Simulation summary

| formula | space group | case | functional | remark | result |
|---|---|---|---|---|---|
| Mn2WO6 | P321 | - | r2SCAN+U | - | energy of formation -2.1 eV/atom |
| NiCoIr2O6 | I4_1/amd | - | r2SCAN+U | - | volume 12 Å³/atom |
| GeAs2Se5 | P21/c | - | r2SCAN+rVV10 | - | volume 26 Å³/atom |
| ZnGa2O2 | P2_1/c | - | r2SCAN meta-GGA | - | density 6.27 g/cm³; energy above competing phases 78 meV/atom; cohesive energy 3.90 eV/atom; states at Fermi level 0.08 per eV per atom |
| ScCoPdSn | P4/nmm | - | r2SCAN meta-GGA | - | calculated band gap 0.0 eV |
| Rb4Ba6Ni5Ir5O30 | P-3m1 | - | r2SCAN meta-GGA | the magnetic order is undecided | largest atomic moment 1.78 μB; magnetisation 0.36 T; lead of parallel spins over the best other order 0.0 meV per magnetic atom |
| Cs4AgI3 | Im-3m | - | r2SCAN meta-GGA | - | shear modulus 7 GPa; Young's modulus 18 GPa |
| AgPbSn2Bi2 | P4bm | nonmagnetic calculation | r2SCAN+rVV10 | - | density 9.43 g/cm³; cohesive energy 2.96 eV/atom; states at Fermi level 0.442 per eV per atom |
| Mn4PtAl2B4O12 | I-42m | (001) facet | r2SCAN+U | may be polar | surface energy 1.1 J/m2 |
| CsFe3Ti3F22 | P1 | - | r2SCAN+U | - | volume 17 Å³/atom |
| LiV6O15 | Cm | - | r2SCAN meta-GGA | the magnetic order is undecided | largest atomic moment 0.21 μB; magnetisation 0.04 T; size of the spin polarisation at Fermi level 100 %; lead of parallel spins over the best other order -1 meV per magnetic atom |
| La5Ru2Bi | I4/mcm | - | r2SCAN meta-GGA | - | density 7.58 g/cm³; energy above competing phases 46 meV/atom; cohesive energy 4.86 eV/atom; states at Fermi level 0.79 per eV per atom |